Calculated properties

HSE06 on r2SCAN geometries gives an In atom (bonded to 5 O; 2.69 Å from the defect) at an O vacancy holding two H (charge 0; as two H on metals; the missing O was bonded to 3 In and 1 Ga; nearest metals Ga at 1.8 Å, In at 2.3 Å, In at 2.7 Å, In at 2.7 Å and In at 3.4 Å) in amorphous phase of In-Ga-Zn-O with 3:1:1 cation stoichiometry (remark: such values missed their lab check, which had only other elements; a learned potential made the glass; the sign means little, as η is near 1) a quadrupole coupling C_Q of ¹¹⁵In of -392 MHz.
ωB97M-V//PBE0-D3(BJ) predicts that the gas-phase reaction Ta(NtBu)(OtBu)3 → Ta(NtBu)(OH)(OtBu)2 + Me2C=CH2 (remark: not checked against measurements) has an activation enthalpy at 298 K (one step) of 239.5 kJ/mol, a Gibbs energy of activation at 298 K and 1 bar (one step) of 232 kJ/mol, a Gibbs energy of activation at 500 K and 1 bar (one step) of 227 kJ/mol and a Gibbs energy of activation at 700 K and 1 bar (one step) of 222 kJ/mol.
r2SCAN+rVV10 gives Y-doped wurtzite AlN with Y on 16.7% of cation sites, confined to alternate (0001) planes (σ = 0, Al₄₀Y₈N₄₈ supercell) a volume per cation site of 22.94 Å³, a c/a ratio of 1.583 and a mean internal parameter u of 0.3846.
RPBE-D3//r2SCAN+rVV10 gives SiMe3(OMe) adsorbed on bare α-MoO3(010) (coverage 0.77 per nm², reacted: its Si on 1 O, rearranged, and in the adsorbate 1 Si-C bond opened and 1 C-O bond formed) (remark: not checked against measurements; electrons probably enter the slab's conduction band, so it's sensitive to the cell and method; other products may be lower) a reactive adsorption energy from the gas (negative if exothermic) of -0.57 eV.
r2SCAN on HSE06 geometries predicts that interstitial H (Hᵢ) in rutile O₂Ti (P4₂/mnm, #136) (charge 0, spin 1/2, about C1 symmetry, nucleus: Ti with 6 O at 1.97 to 2.12 Å, with the most spin) (remark: hardly checked against measurements for such a metal; the orbital term is left out, and may be large; in a test radical the isotropic part was over 25% off the all-electron value) has an axial ⁴⁷Ti hyperfine coupling b (A∥ = a + 2b) of 8.83 MHz.
r2SCAN predicts that a Ga atom (bonded to 4 O at 1.82 to 1.88 Å) (the lower in coupling of 2 such) in amorphous phase of In-Ga-Zn-O with 1:1:4 cation stoichiometry (defect-free, melt-quenched sample 4) (remark: such values missed their lab check; a learned potential made the glass) has a quadrupole coupling C_Q of ⁷¹Ga of 8.7 MHz and a field-gradient asymmetry η of 0.08.
B2GP-PLYP-D3(BJ)//ωB97X-D3(BJ) gives the gas-phase dissociative electron attachment e⁻ + ZnEtI → ZnEt + I⁻ (remark: not checked against measurements) a thermochemical threshold energy at 0 K of 0.50 eV.
HSE06 ΔSCF on r2SCAN geometries gives a vacancy–Al defect pair (V_{In}–Al_{Zn}) in GaInO₄Zn (P2/m, #10) (Ga and Zn ordered in rows, charge -2, on the In site with 6 O at 2.15 to 2.21 Å, atom: Al with 4 O at 1.75 to 1.83 Å, part of the defect) (remark: such values missed their lab check, which had only other elements) a core-level Al 2p binding-energy shift (relative to Al on Ga's site at charge 0) of -0.37 eV.